Calculated properties

DFT (r2SCAN) gives a free-standing (100) nanofilm (thickness 1.1 nm) of Mo (space group Im-3m) (7 monolayers, 300 K, transport along [011]) (remark: not checked against measurements; magnetic here, unlike the bulk, perhaps spuriously; functionals differ widely on its moments) a ballistic conductance per unit width at E − EF = -0.2 eV of 13.5 G₀/nm, a ballistic conductance per unit width at E − EF = -0.1 eV of 12.2 G₀/nm, a ballistic conductance per unit width at E − EF = +0.1 eV of 14.1 G₀/nm and a ballistic conductance per unit width at E − EF = +0.2 eV of 14.6 G₀/nm. PBEsol on rescaled r2SCAN geometries gives a free-standing (111) nanofilm (thickness 1.07 nm) of NiAl (space group Pm-3m) (13 atomic planes, Al termination on each side, ordered O adsorption on the top surface at 7.1 atoms nm⁻², [10-1] transport at 300 K) (remark: not checked against measurements) a ballistic conductance per unit width of 7.57 G₀/nm, a Sharvin conductance per unit cross section GSh/A of 0.546 ×10¹⁵ S/m², an area-normalized ballistic conductance relative to bulk of 0.529, a σ/σ_bulk (same constant τ) of 0.491 and a ballistic conductance normalized to the clean-film value in the same crystallographic direction of 0.799. DFT (r2SCAN) predicts that a free-standing (110) nanofilm (thickness 1.05 nm) of RuAl (space group Pm-3m) (slab of 5 atomic layers, ordered H adlayer (7.9 atoms/nm²) on the top surface, 300 K, transport along [001]) (remark: not checked against measurements; magnetic here, unlike the bulk, perhaps spuriously; functionals differ widely on its moments) has a ballistic conductance per unit width of 13.5 G₀/nm, a Sharvin conductance per unit cross section GSh/A of 0.992 ×10¹⁵ S/m², an area-normalized ballistic conductance relative to bulk of 0.783, a σ/σ_bulk (same constant τ) of 0.600, a relative contribution of the majority spin channel to the total ballistic conductance of 49 % and a ballistic conductance normalized to the clean-film value in the same crystallographic direction of 0.882. DFT (r2SCAN) gives a free-standing 1.18 nm thick (001) film of NbAs (space group I41md) (8 atomic layers, unlike faces with the top one Nb-terminated, with 8.3 F atoms/nm² adsorbed in an ordered layer on the top face, 300 K, current along the less conductive in-plane <100> axis) (remark: not checked against measurements) a ballistic conductance per unit width at E − EF = -0.2 eV of 4.25 G₀/nm, a ballistic conductance per unit width at E − EF = -0.1 eV of 3.67 G₀/nm, a ballistic conductance per unit width at E − EF = +0.1 eV of 2.66 G₀/nm and a ballistic conductance per unit width at E − EF = +0.2 eV of 1.49 G₀/nm. DFT (r2SCAN) gives a free-standing (100) nanofilm (thickness 2.96 nm) of TiN (space group Fm-3m) (14 monolayers, 300 K, transport along [001]) (remark: not checked against measurements) a ballistic conductance per unit width at E − EF = -0.2 eV of 39.7 G₀/nm, a ballistic conductance per unit width at E − EF = -0.1 eV of 40.3 G₀/nm, a ballistic conductance per unit width at E − EF = +0.1 eV of 42.8 G₀/nm and a ballistic conductance per unit width at E − EF = +0.2 eV of 44.2 G₀/nm. PBEsol on rescaled r2SCAN geometries gives a free-standing (111) nanofilm (thickness 1.24 nm) of Cu (space group Fm-3m) (slab of 6 atomic layers, ordered F adlayer (9 atoms/nm²) on the top surface, 300 K, transport along [10-1]) (remark: not checked against measurements) a ballistic conductance per unit width of 13.9 G₀/nm, a Sharvin conductance per unit cross section GSh/A of 0.872 ×10¹⁵ S/m², an area-normalized ballistic conductance relative to bulk of 0.737, a σ/σ_bulk (same constant τ) of 0.554 and a ballistic conductance normalized to the clean-film value in the same crystallographic direction of 0.716. r2SCAN on rescaled PBEsol geometries gives a free-standing (111) nanofilm (thickness 0.73 nm) of CoAl (space group Pm-3m) (9 atomic planes, both outermost planes Al, [1-21] transport at 300 K) (remark: not checked against measurements) a ballistic conductance per unit width at E − EF = -0.2 eV of 8.85 G₀/nm, a ballistic conductance per unit width at E − EF = -0.1 eV of 8.20 G₀/nm, a ballistic conductance per unit width at E − EF = +0.1 eV of 6.45 G₀/nm and a ballistic conductance per unit width at E − EF = +0.2 eV of 5.75 G₀/nm. DFT (r2SCAN) gives a free-standing 1.32 nm thick (111) film of Rh (space group Fm-3m) (6 atomic layers, 300 K, current along [10-1]) (remark: not checked against measurements; magnetic here, unlike the bulk, perhaps spuriously; functionals differ widely on its moments) a ballistic conductance per unit width at E − EF = -0.2 eV of 33.3 G₀/nm, a ballistic conductance per unit width at E − EF = -0.1 eV of 32.3 G₀/nm, a ballistic conductance per unit width at E − EF = +0.1 eV of 30.7 G₀/nm and a ballistic conductance per unit width at E − EF = +0.2 eV of 31.3 G₀/nm. r2SCAN on rescaled PBEsol geometries predicts that a free-standing 0.69 nm thick (110) film of Pt (space group Fm-3m) (5 atomic layers, 300 K, current along [1-10]) (remark: not checked against measurements) has a ballistic conductance per unit width at E − EF = -0.2 eV of 15.8 G₀/nm, a ballistic conductance per unit width at E − EF = -0.1 eV of 16.9 G₀/nm, a ballistic conductance per unit width at E − EF = +0.1 eV of 15.7 G₀/nm and a ballistic conductance per unit width at E − EF = +0.2 eV of 14.9 G₀/nm. RPBE on rescaled r2SCAN geometries gives a free-standing (0001) nanofilm (thickness 1.75 nm) of MoP (space group P-6m2) (11 atomic planes, Mo termination on each side, ordered F adsorption on the top surface at 5.5 atoms nm⁻², [1-100] transport at 300 K) (remark: not checked against measurements) a ballistic conductance per unit width at E − EF = -0.2 eV of 14.5 G₀/nm, a ballistic conductance per unit width at E − EF = -0.1 eV of 13.4 G₀/nm, a ballistic conductance per unit width at E − EF = +0.1 eV of 13.3 G₀/nm and a ballistic conductance per unit width at E − EF = +0.2 eV of 13.0 G₀/nm. RPBE on rescaled r2SCAN geometries predicts that a free-standing (110) nanofilm (thickness 1.09 nm) of Ir (space group Fm-3m) (slab of 8 atomic layers, ordered O adlayer (9.5 atoms/nm²) on the top surface, 300 K, transport along [1-10]) (remark: not checked against measurements) has a ballistic conductance per unit width of 19.5 G₀/nm, a Sharvin conductance per unit cross section GSh/A of 1.38 ×10¹⁵ S/m², an area-normalized ballistic conductance relative to bulk of 0.691 and a σ/σ_bulk (same constant τ) of 0.417. PBEsol on rescaled r2SCAN geometries gives a free-standing (11-20) nanofilm (thickness 1.78 nm) of Os (space group P63/mmc) (13 monolayers, 300 K, transport along [1-100]) (remark: not checked against measurements; the relaxation wasn't fully converged; functionals differ widely on its moments) a ballistic conductance per unit width of 14.6 G₀/nm, a Sharvin conductance per unit cross section GSh/A of 0.637 ×10¹⁵ S/m², an area-normalized ballistic conductance relative to bulk of 0.561 and a σ/σ_bulk (same constant τ) of 0.201. RPBE on rescaled r2SCAN geometries predicts that a free-standing (001) nanofilm (thickness 0.78 nm) of MoSi2 (space group I4/mmm) (6-atomic-layer slab, both surfaces Si-terminated, unrelaxed spacing of 1.29 Å to the subsurface Mo layer, ordered N adlayer (9.7 atoms/nm²) on the top surface, T = 300 K, transport along [010]) (remark: not checked against measurements) has a ballistic conductance per unit width of 5.21 G₀/nm, a Sharvin conductance per unit cross section GSh/A of 0.511 ×10¹⁵ S/m², an area-normalized ballistic conductance relative to bulk of 4.58 and a σ/σ_bulk (same constant τ) of 2.52. PBEsol + non-self-consistent spin-orbit coupling on rescaled r2SCAN geometries predicts that a free-standing (110) nanofilm (thickness 1.17 nm) of Ta (space group Im-3m) (slab of 5 atomic layers, ordered Cl adlayer (6.5 atoms/nm²) on the top surface, 300 K, transport along [1-1-1]) (remark: not checked against measurements) has a ballistic conductance per unit width of 16.7 G₀/nm, a Sharvin conductance per unit cross section GSh/A of 1.11 ×10¹⁵ S/m², an area-normalized ballistic conductance relative to bulk of 0.614, a σ/σ_bulk (same constant τ) of 0.390 and a ballistic conductance normalized to the clean-film value in the same crystallographic direction of 0.839. DFT (r2SCAN) predicts that a free-standing (100) nanofilm (thickness 2.19 nm) of PtAl (space group P213) (at 300 K, transport along the better-conducting in-plane <100> axis, 18 atomic layers thick, two Al/Pt surfaces each cut 0.92 Å above the adjacent Al/Pt layer) (remark: not checked against measurements) has a ballistic conductance per unit width of 5.52 G₀/nm, a Sharvin conductance per unit cross section GSh/A of 0.195 ×10¹⁵ S/m², an area-normalized ballistic conductance relative to bulk of 0.963 and a σ/σ_bulk (same constant τ) of 0.994. RPBE on rescaled r2SCAN geometries gives a free-standing (001) nanofilm (thickness 1.07 nm) of TiSi2 (space group Fddd) (a shortest and c longest, 5 atomic planes, 5.1 ordered H adatoms per nm² on the top side, I ∥ [100] at 300 K) (remark: not checked against measurements) a ballistic conductance per unit width of 5.80 G₀/nm, a Sharvin conductance per unit cross section GSh/A of 0.417 ×10¹⁵ S/m², an area-normalized ballistic conductance relative to bulk of 0.631 and a σ/σ_bulk (same constant τ) of 0.399. PBEsol + non-self-consistent spin-orbit coupling on rescaled r2SCAN geometries predicts that a free-standing 0.69 nm thick (100) film of ZrN (space group Fm-3m) (3 atomic layers, 300 K, current along [001]) (remark: not checked against measurements) has a ballistic conductance per unit width of 8.20 G₀/nm, a Sharvin conductance per unit cross section GSh/A of 0.930 ×10¹⁵ S/m², an area-normalized ballistic conductance relative to bulk of 0.884 and a σ/σ_bulk (same constant τ) of 0.772. DFT (r2SCAN) gives a free-standing (110) nanofilm (thickness 0.84 nm) of RhAl (space group Pm-3m) (4 monolayers, 300 K, transport along [1-10]) (remark: not checked against measurements) a ballistic conductance per unit width at E − EF = -0.2 eV of 5.01 G₀/nm, a ballistic conductance per unit width at E − EF = -0.1 eV of 4.89 G₀/nm, a ballistic conductance per unit width at E − EF = +0.1 eV of 4.87 G₀/nm and a ballistic conductance per unit width at E − EF = +0.2 eV of 5.49 G₀/nm. RPBE on rescaled r2SCAN geometries predicts that a free-standing (10-10) nanofilm (thickness 0.7 nm) of Ru (space group P63/mmc) ([1-210] transport at 300 K, ordered nitrogen adlayer of 8.7 atoms per nm² on top of a slab of 6 atomic layers, each face cut at a plane of ruthenium 0.78 Å above the next plane) (remark: not checked against measurements; functionals differ widely on its moments) has a ballistic conductance per unit width at E − EF = -0.2 eV of 9.53 G₀/nm, a ballistic conductance per unit width at E − EF = -0.1 eV of 10.6 G₀/nm, a ballistic conductance per unit width at E − EF = +0.1 eV of 11.5 G₀/nm and a ballistic conductance per unit width at E − EF = +0.2 eV of 12.1 G₀/nm. PBEsol on rescaled r2SCAN geometries gives a free-standing (100) nanofilm (thickness 2.9 nm) of CuAl2 (space group I4/mcm) (29 atomic planes, both surfaces truncated at the Al plane 1.09 Å above the next Al plane, current in the [001] direction at 300 K) (remark: not checked against measurements) a ballistic conductance per unit width at E − EF = -0.2 eV of 34.2 G₀/nm, a ballistic conductance per unit width at E − EF = -0.1 eV of 35.2 G₀/nm, a ballistic conductance per unit width at E − EF = +0.1 eV of 33.4 G₀/nm and a ballistic conductance per unit width at E − EF = +0.2 eV of 33.2 G₀/nm. RPBE on rescaled PBEsol geometries predicts that a free-standing (110) nanofilm (thickness 0.73 nm) of Co (space group Fm-3m) (6 monolayers, 300 K, transport along [1-10]) (remark: not checked against measurements) has a ballistic conductance per unit width of 12.6 G₀/nm, a Sharvin conductance per unit cross section GSh/A of 1.29 ×10¹⁵ S/m², an area-normalized ballistic conductance relative to bulk of 0.811, a σ/σ_bulk (same constant τ) of 0.837 and a relative contribution of the majority spin channel to the total ballistic conductance of 41 %. PBEsol on rescaled r2SCAN geometries predicts that a free-standing 1.17 nm thick (11-20) film of WC (space group P-6m2) (8 atomic layers, 300 K, current along [0001]) (remark: not checked against measurements; functionals differ widely on its moments) has a ballistic conductance per unit width at E − EF = -0.2 eV of 5.59 G₀/nm, a ballistic conductance per unit width at E − EF = -0.1 eV of 5.82 G₀/nm, a ballistic conductance per unit width at E − EF = +0.1 eV of 9.78 G₀/nm and a ballistic conductance per unit width at E − EF = +0.2 eV of 9.81 G₀/nm. RPBE on rescaled r2SCAN geometries predicts that a free-standing 0.71 nm thick (111) film of Al3Sc (space group Pm-3m) (3 atomic layers, with 3.5 Cl atoms/nm² adsorbed in an ordered layer on the top face, 300 K, current along [10-1]) (remark: not checked against measurements) has a ballistic conductance per unit width of 2.72 G₀/nm, a Sharvin conductance per unit cross section GSh/A of 0.294 ×10¹⁵ S/m², an area-normalized ballistic conductance relative to bulk of 0.524, a σ/σ_bulk (same constant τ) of 0.254 and a ballistic conductance normalized to the clean-film value in the same crystallographic direction of 0.841. PBEsol on rescaled r2SCAN geometries predicts that a free-standing (010) nanofilm (thickness 1.09 nm) of TiSi (space group Pnma) (6 monolayers, 300 K, transport along [100]) (remark: not checked against measurements) has a ballistic conductance per unit width at E − EF = -0.2 eV of 4.12 G₀/nm, a ballistic conductance per unit width at E − EF = -0.1 eV of 3.38 G₀/nm, a ballistic conductance per unit width at E − EF = +0.1 eV of 3.71 G₀/nm and a ballistic conductance per unit width at E − EF = +0.2 eV of 4.39 G₀/nm. PBEsol + non-self-consistent spin-orbit coupling on rescaled r2SCAN geometries gives a free-standing 0.94 nm thick (110) film of Nb (space group Im-3m) (4 atomic layers, 300 K, current along [1-1-1]) (remark: not checked against measurements) a ballistic conductance per unit width of 16.2 G₀/nm, a Sharvin conductance per unit cross section GSh/A of 1.35 ×10¹⁵ S/m², an area-normalized ballistic conductance relative to bulk of 0.704 and a σ/σ_bulk (same constant τ) of 0.591. DFT (r2SCAN) gives a free-standing (100) nanofilm (thickness 0.71 nm) of CoSi2 (space group Fm-3m) (5 atomic planes, Si termination on each side, ordered N adsorption on the top surface at 7.1 atoms nm⁻², [011] transport at 300 K) (remark: not checked against measurements) a ballistic conductance per unit width at E − EF = -0.2 eV of 4.43 G₀/nm, a ballistic conductance per unit width at E − EF = -0.1 eV of 4.27 G₀/nm, a ballistic conductance per unit width at E − EF = +0.1 eV of 4.44 G₀/nm and a ballistic conductance per unit width at E − EF = +0.2 eV of 4.62 G₀/nm. PBEsol + non-self-consistent spin-orbit coupling on rescaled r2SCAN geometries gives a free-standing (111) nanofilm (thickness 1.91 nm) of Au (space group Fm-3m) (8 monolayers, 300 K, transport along [10-1]) (remark: not checked against measurements) a ballistic conductance per unit width at E − EF = -0.2 eV of 22.0 G₀/nm, a ballistic conductance per unit width at E − EF = -0.1 eV of 22.4 G₀/nm, a ballistic conductance per unit width at E − EF = +0.1 eV of 23.1 G₀/nm and a ballistic conductance per unit width at E − EF = +0.2 eV of 23.0 G₀/nm.